DFT results

[r²SCAN] HfN (P63/mmc) (remark: doubtful): mean carrier speed at the Fermi energy = 5.092 10⁵ m/s
[optPBE-vdW] BaPt3 (R-3m, No. 166) (remark: doubtful): mean carrier speed at the Fermi energy = 5.698 10⁵ m/s
[r²SCAN] Sc2RuSn (P4/mmm): mean carrier speed at the Fermi energy = 5.328 10⁵ m/s
[SOGGA] CaPb (P4/mmm) (remark: doubtful): mean carrier speed at the Fermi energy = 9.136 10⁵ m/s
[WC] AgSnBi (I4mm) (remark: doubtful): mean carrier speed at the Fermi energy = 8.027 10⁵ m/s
[GGA-PBEsol] LaYAgCu (P4mm, No. 99) (remark: doubtful): mean carrier speed at the Fermi energy = 3.763 10⁵ m/s
[r²SCAN] CsCl-type CaPd (remark: doubtful): mean carrier speed at the Fermi energy = 7.077 10⁵ m/s